| Formula | Symmetry | Case | Theory | Result |
|---|---|---|---|---|
| W2Mo5C7 | P-6m2 | - | rev-vdW-DF2 | density of states within about 0.4 eV of the Fermi level 0.216 states/eV per atom |
| Ba3Ag8 | Immm | Li on the Ag site (site 1 of 4), 1 of 24 replaced | optPBE-vdW | density of states within about 0.4 eV of the Fermi level 0.392 states/eV per atom |
| HfRuSi | Pnma | - | DFT-PBEsol | density of states within about 0.4 eV of the Fermi level 0.469 states/eV per atom; shear modulus (Hill average) 89.22 GPa; Young's modulus (Hill average) 233.9 GPa; Poisson's ratio (Hill average) 0.311; longitudinal speed of sound in a polycrystal 5.444 km/s; transverse speed of sound in a polycrystal 2.851 km/s |
| Zr3NbAl12 | P4mm | - | r²SCAN+D3(BJ)-ATM | density of states within about 0.4 eV of the Fermi level 0.285 states/eV per atom |
| Al4Ti3C6 | R-3m | - | HISS | density of states within about 0.4 eV of the Fermi level 0.087 states/eV per atom |
| BaLaTi2O6 | P4/mmm | Sr on the Ba site, 1 of 4 replaced | DFT-HSE06 | density of states within about 0.4 eV of the Fermi level 0.220 states/eV per atom |
| TiMo3Se8 | Pmm2 | Sb on the Se site (site 3 of 4), 1 of 16 replaced | DFT (LDA) | density of states within about 0.4 eV of the Fermi level 0.554 states/eV per atom |
| Li2PdSb | F-43m | neutral Pd-on-Li antisite (next to 4 Li and 4 Pd), 32-atom supercell | r²SCAN+SOC | density of states within about 0.4 eV of the Fermi level 0.321 states/eV per atom |
| Mo3Ir | Pm-3n | - | DFT (LDA) | density of states within about 0.4 eV of the Fermi level 1.063 states/eV per atom |
| Mg2Sc2Pd | I4/mmm | neutral Sc-on-Pd antisite, 25-atom supercell | rMS-RPBEl | density of states within about 0.4 eV of the Fermi level 0.833 states/eV per atom |
| cubic TiAl3 | - | - | DFT-r2SCAN | density of states within about 0.4 eV of the Fermi level 0.531 states/eV per atom |
| HfSeTe | P1 | neutral Hf vacancy (site 1 of 5), 30-atom supercell | DFT-r2SCAN | density of states within about 0.4 eV of the Fermi level 0.277 states/eV per atom |
| 1T-VS2 | - | Ga on the vanadium site, 1 of 9 replaced | rVV10 | density of states within about 0.4 eV of the Fermi level 0.646 states/eV per atom; spin polarisation near the Fermi level 22.93 %; net spin moment of the cell 5.007 μB; largest spin moment on one atom 0.700 μB |
| Pd3Au4Bi | I4/mmm | - | DFT (LDA) | density of states within about 0.4 eV of the Fermi level 0.510 states/eV per atom |
| AlB2-type NbB2 | - | - | AM05 | density of states within about 0.4 eV of the Fermi level 0.330 states/eV per atom |
| TiTa3W2N6 | P3m1 | neutral W vacancy (site 1 of 2), 48-atom supercell | r²SCAN+rVV10 | density of states within about 0.4 eV of the Fermi level 0.227 states/eV per atom; spin polarisation near the Fermi level -27.35 %; net spin moment of the cell 2.699 μB; largest spin moment on one atom 0.385 μB |